Simulation summary

RhTaSi(100) surface (#62), 9.5 Å film
functional: DFT (PBEsol)
DOS within ~0.2 eV of EF: 0.419 states/eV per atom

RhSr₆Sb₂(10-10) surface (#189), 7.5 Å film
functional: r²SCAN+SOC
DOS within ~0.2 eV of EF: 0.590 states/eV per atom

Bi₃Te₂Se₂(001) surface (#12), 14.8 Å film
functional: TASK
DOS within ~0.2 eV of EF: 0.322 states/eV per atom

NiIr₈(110) surface (#139), 11.4 Å film
functional: DFT (PBEsol)
DOS within ~0.2 eV of EF: 1.251 states/eV per atom